{"compound": "Zn15GeSe16", "space_group": "I-43m", "system": "hydrogen in an interstitial position", "method": "r2SCAN, against HSE06's band edges", "acceptor energy level EA measured from the top of the valence band [eV]": 0.95, "deepest defect level measured from the nearest band edge [eV]": 0.59, "H⁺ interstitial formation energy at the valence band edge [eV]": 1.03}
{"compound": "Li2AgGaSiS5", "space_group": "P2_1", "system": "phosphorus substitutional on sulfur", "method": "r2SCAN, against HSE06's band edges", "acceptor energy level EA measured from the top of the valence band [eV]": 1.53, "deepest defect level measured from the nearest band edge [eV]": 1.53, "acceptor-related emission peak energy [eV]": 1.71, "classical barrier for nonradiative carrier capture [eV]": 1.95}